DD-r²SCAN gives interstitial C next to interstitial H in 4H-SiC (P63mc) (net spin 0 μB at charge +1 and 1 μB at charge 0) (remark: such values missed their lab check) a vertical emission energy for radiative capture of an electron by the defect in charge state +1 of 1.61 eV, an E_opt (vertical), electron photoionization to the conduction band from charge 0 of 2.56 eV, a photon energy of vertical emission on hole capture at charge 0, if radiative of 0.94 eV and a vertical absorption energy for exciting a valence band electron to the defect at charge +1 of 1.89 eV.
HSE06 gives Ga substituting for Zr (Ga_Zr) in monoclinic zirconium(IV) oxide (μ_tot(q = +2) = 3 μB, μ_tot(q = +1) = 2 μB) (remark: the same atoms are lower as another defect; such energies were too low in their lab check) a vertical emission energy for radiative capture of an electron by the defect in charge state +2 of 3.82 eV.
r2SCAN predicts that Mn substituting for Si (Mn_Si) in orthorhombic disilicon dinitride oxide (Si2N2O) (Cmc2_1, No. 36) (μ_tot(q = +1) = 2 μB, μ_tot(q = 0) = 3 μB) (remark: such energies were too low in their lab check) has a vertical emission energy for radiative capture of an electron by the defect in charge state +1 of 3.83 eV, an E_opt (vertical), electron photoionization to the conduction band from charge 0 of 5.59 eV and a vertical absorption energy for exciting a valence band electron to the defect at charge +1 of 1.80 eV.
r2SCAN gives Cr substituting for B (Cr_B) in zinc-blende boron nitride (μ_tot(q = +1) = 2 μB, μ_tot(q = 0) = 3 μB) (remark: such energies were too low in their lab check) a vertical emission energy for radiative capture of an electron by the defect in charge state +1 of 1.87 eV, an E_opt (vertical), electron photoionization to the conduction band from charge 0 of 3.08 eV, a photon energy of vertical emission on hole capture at charge 0, if radiative of 1.91 eV and a vertical absorption energy for exciting a valence band electron to the defect at charge +1 of 3.12 eV.
HISS gives N on O's site next to interstitial F in alpha-quartz SiO2 (P3221) (net spin 1 μB at charge -1 and 0 μB at charge -2) (remark: it has rearranged away from the named sites; the pair isn't bound at some charges; such values missed their lab check) a vertical emission energy for radiative capture of an electron by the defect in charge state -1 of 0.92 eV, an E_opt (vertical), electron photoionization to the conduction band from charge -2 of 5.09 eV, a photon energy of vertical emission on hole capture at charge -2, if radiative of 3.88 eV and a vertical absorption energy for exciting a valence band electron to the defect at charge -1 of 8.06 eV.
HSE06 predicts that a complex of Bi on a lattice site and an interstitial N atom (Bi_Si–N_i) in diamond cubic elemental silicon (Fd-3m, No. 227) (μ_tot(q = +2) = 0 μB, μ_tot(q = +1) = 1 μB) (remark: such energies were too low in their lab check) has a vertical emission energy for radiative capture of an electron by the defect in charge state +2 of 0.86 eV and a vertical absorption energy for exciting a valence band electron to the defect at charge +2 of 0.28 eV.
HISS predicts that Te substituting for O (Te_O) in sapphire (aluminum(III) oxide) (μ_tot(q = +3) = 1 μB, μ_tot(q = +2) = 0 μB, q = +3 in a metastable atomic configuration) (remark: one charge is never the lowest (negative U); such values missed their lab check) has a vertical emission energy for radiative capture of an electron by the defect in charge state +3 of 5.28 eV, an E_opt (vertical), electron photoionization to the conduction band from charge +2 of 8.16 eV, a photon energy of vertical emission on hole capture at charge +2, if radiative of 1.29 eV and a vertical absorption energy for exciting a valence band electron to the defect at charge +3 of 4.17 eV.
HSE06 predicts that a complex of Sn substituting for Ga and a Zn monovacancy (Sn_Ga–V_Zn) in monoclinic indium gallium zinc oxide (InGaZnO4) (P2/m, No. 10) (cation-ordered structure, total magnetic moment 1 μB for q = +2 and 0 μB for q = +1) (remark: one charge is never the lowest (negative U); such energies were too low in their lab check) has a vertical emission energy for radiative capture of an electron by the defect in charge state +2 of 0.41 eV and a vertical absorption energy for exciting a valence band electron to the defect at charge +2 of 2.61 eV.
r2SCAN gives Ir on Ti's site in rutile TiO2 (P42/mnm) (net spin 2 μB at charge +1 and 1 μB at charge 0) (remark: depends on the cell's size; the host also self-traps holes; such energies were too low in their lab check) a photon energy of vertical emission on hole capture at charge 0, if radiative of 0.41 eV and a vertical absorption energy for exciting a valence band electron to the defect at charge +1 of 1.59 eV.
r2SCAN gives Cu on La's site in hexagonal La2O3 (P-3m1) (net spin 1 μB at charge +1 and 0 μB at charge 0) (remark: it has rearranged away from the named sites; the same atoms are lower as another defect; such energies were too low in their lab check) a vertical emission energy for radiative capture of an electron by the defect in charge state +1 of 3.54 eV.
HSE06 gives an interstitial Fe atom (Fe_i) in monoclinic hafnium(IV) oxide (μ_tot(q = +1) = 3 μB, μ_tot(q = 0) = 2 μB) (remark: a lower electronic state was found; the host also self-traps holes; such energies were too low in their lab check) a photon energy of vertical emission on hole capture at charge 0, if radiative of 3.60 eV.
HSE06 predicts that a complex of Ca substituting for Al and an interstitial H atom (Ca_Al–H_i) in wurtzite aluminium nitride (μ_tot(q = +1) = 1 μB, μ_tot(q = 0) = 0 μB) (remark: such energies were too low in their lab check) has a vertical emission energy for radiative capture of an electron by the defect in charge state +1 of 4.26 eV and a vertical absorption energy for exciting a valence band electron to the defect at charge +1 of 1.33 eV.
HISS predicts that a complex of Li substituting for Ga and Zn substituting for Ga (Li_Ga–Zn_Ga) in wurtzite gallium mononitride (P6_3mc, No. 186) (μ_tot(q = -2) = 1 μB, μ_tot(q = -3) = 0 μB) (remark: the pair isn't bound at some charges; such values missed their lab check) has a vertical emission energy for radiative capture of an electron by the defect in charge state -2 of 0.75 eV, an E_opt (vertical), electron photoionization to the conduction band from charge -3 of 2.38 eV, a photon energy of vertical emission on hole capture at charge -3, if radiative of 1.68 eV and a vertical absorption energy for exciting a valence band electron to the defect at charge -2 of 3.31 eV.
r2SCAN predicts that Ti on Hf's site in HfZrO4 (Pc) (net spin 1 μB at charge +1 and 0 μB at charge 0) (remark: the same atoms are lower as another defect; one charge would lose its carrier to a band; such energies were too low in their lab check) has a vertical emission energy for radiative capture of an electron by the defect in charge state +1 of 3.42 eV.
r2SCAN gives Si on As's site next to a vacancy of As in zinc-blende GaAs (F-43m) (net spin 0 μB at charge +2 and 1 μB at charge +1) (remark: one charge is never the lowest (negative U); such energies were too low in their lab check) a vertical emission energy for radiative capture of an electron by the defect in charge state +2 of 0.45 eV and a vertical absorption energy for exciting a valence band electron to the defect at charge +2 of 0.51 eV.
r2SCAN predicts that Ir substituting for Ga (Ir_Ga) in zinc-blende gallium monophosphide (μ_tot(q = 0) = 0 μB, μ_tot(q = -1) = 1 μB, q = -1 in a metastable atomic configuration) (remark: the spin is unsure; such energies were too low in their lab check) has a vertical emission energy for radiative capture of an electron by the defect in charge state 0 of 0.68 eV, an E_opt (vertical), electron photoionization to the conduction band from charge -1 of 0.99 eV, a photon energy of vertical emission on hole capture at charge -1, if radiative of 0.86 eV and a vertical absorption energy for exciting a valence band electron to the defect at charge 0 of 1.17 eV.